Calculated properties

Q: What does HSE06 give for Mg2In3CrS8 [R-3m]?
A: The phonon mean free path at 50% cumulative lattice thermal conductivity at 300 K (BTE, HSE06) is 163.0 nm and the Γ_4ph/Γ_total of heat-carrying modes (300 K, BTE, HSE06) is 6.7 %.

Task: estimate the HSE06 result for VO [#59].
Answer: phonon mean free path at 50% cumulative lattice thermal conductivity at 300 K (BTE, HSE06) 70.1 nm and Γ_4ph/Γ_total of heat-carrying modes (300 K, BTE, HSE06) 6.3 %

Q: What does HSE06 give for CaTiV(PO4)3 [#161]?
A: The phonon mean free path at 50% cumulative lattice thermal conductivity at 300 K (BTE, HSE06) is 26.6 nm and the Γ_4ph/Γ_total of heat-carrying modes (300 K, BTE, HSE06) is 22.8 %.

Q: What does HSE06 give for kagome-staircase Ni3V2O8?
A: The phonon mean free path at 50% cumulative lattice thermal conductivity at 300 K (BTE, HSE06) is 64.9 nm and the Γ_4ph/Γ_total of heat-carrying modes (300 K, BTE, HSE06) is 3.3 %.

Q: What does HSE06 give for MnGa2O4 [Imma]?
A: The phonon mean free path at 50% cumulative lattice thermal conductivity at 300 K (BTE, HSE06) is 121.9 nm and the Γ_4ph/Γ_total of heat-carrying modes (300 K, BTE, HSE06) is 5.5 %.

Task: estimate the HSE06 result for CaFeO2 [#113].
Answer: phonon mean free path at 50% cumulative lattice thermal conductivity at 300 K (BTE, HSE06) 27.0 nm and Γ_4ph/Γ_total of heat-carrying modes (300 K, BTE, HSE06) 5.5 %

Task: estimate the HSE06 result for BaHf(BO3)2 [R-3c].
Answer: phonon mean free path at 50% cumulative lattice thermal conductivity at 300 K (BTE, HSE06) 11.8 nm, average isotopically pure lattice thermal conductivity at 300 K (BTE, HSE06) 2.50 W/m-K and Γ_4ph/Γ_total of heat-carrying modes (300 K, BTE, HSE06) 22.3 %

Task: estimate the HSE06 result for NaCuHfSe3 [#62].
Answer: phonon mean free path at 50% cumulative lattice thermal conductivity at 300 K (BTE, HSE06) 16.7 nm, average isotopically pure lattice thermal conductivity at 300 K (BTE, HSE06) 1.27 W/m-K and Γ_4ph/Γ_total of heat-carrying modes (300 K, BTE, HSE06) 16.0 %